Formula; Symmetry; Case; Functional; Remark; Result
La3InSn3; C2/m; (001) surface, 14.7 Å film; HSE06; doubtful: it includes the strain energy of another functional's geometry; surface energy per unit area 0.78 J m⁻²
CoRuNiGa3; I4/mmm; -; TM; doubtful: it includes the strain energy of another functional's geometry; heat of formation -0.42 eV per atom